PrCo2Ga [P2/m] by DFT (r2SCAN) => density of electronic states at εF 0.44 per eV per atom
C8H13CdCl2N5O4 [P-1] by r2SCAN+rVV10 => average Bader volume of Cd 15.7 Å³, average Bader volume of C 7.0 Å³, average Bader volume of O 15.4 Å³, average Bader volume of N 14.5 Å³, average Bader volume of H 4.3 Å³, average Bader volume of Cl 32.5 Å³
tetragonal Sr₂Ga₃Al₅ [P-4m2, No. 115] by DFT (r2SCAN) => imaginary part of the dielectric constant due to interband transitions at 3 eV 20, imaginary part of the dielectric constant due to interband transitions at 5 eV 4.1
orthorhombic CuInS₂ [Pna2₁, No. 33] by DFT (r2SCAN) => copper 3d occupation number per atom 9.8, barycentre of the filled part of the Cu 3d band referenced to the valence band edge Ev -1.71 eV, indium 5s occupation number per atom 1.0, barycentre of the filled part of the In 5s band referenced to the valence band edge Ev -7.21 eV, indium 5p occupation number per atom 1.5, sulfur 3p occupation number per atom 4.8
monoclinic ErSbO₄ [P2₁/c, No. 14] by DFT (r2SCAN) => electron effective mass along b 0.45 m0, electron effective mass at 2° from the normal to the ab plane 0.51 m0, effective mass mn* for electrons 2° away from the a axis 0.57 m0
Cd2P3Cl [C2/c] by r2SCAN with spin–orbit coupling => magnitude of the valence-band spin splitting 0.00 meV, valence-band spin-splitting coefficient α 0.00 eV Å, SOC-induced conduction-band spin splitting 0.00 meV, conduction-band spin-splitting coefficient α 0.00 eV Å
tetragonal Ca₂Mn₃CuGe₄ [P-4m2, No. 115] by DFT (r2SCAN) => manganese 3d occupation number per atom 5.6, Mn 3d-band center vs. EF (occupied states) -3.19 eV, copper 3d occupation number per atom 9.7, Cu 3d-band center vs. EF (occupied states) -3.34 eV, germanium 4s occupation number per atom 1.5, Ge 4s-band center vs. EF (occupied states) -9.07 eV
cubic Cs₃TaTe₄ [I-43m, No. 217] by r2SCAN+rVV10 => NN Ta–Te separation 2.62 Å, NN Cs–Te separation 3.71 Å
monoclinic C₄H₄Cl₄O₃ [P2₁/c, No. 14] by r2SCAN+rVV10 => splitting of the top two valence bands 0.00 eV
tetragonal KTl(SeH)₂ [I4/m, No. 87] by DFT (r2SCAN) => calculated direct band gap with SOC 1.88 eV
hexagonal HfNi₂As [P6₃/mmc, No. 194] by DFT (r2SCAN) => formation energy from the elements -0.63 eV atom⁻¹
PrRuSi [P4/nmm] by DFT (r2SCAN) => praseodymium 5d occupation number per atom 2.2, Pr 5d-band center vs. EF (occupied states) -1.89 eV, ruthenium 4d occupation number per atom 7.5, Ru 4d-band center vs. EF (occupied states) -2.48 eV, silicon 3p occupation number per atom 2.7, Si 3p-band center vs. EF (occupied states) -3.06 eV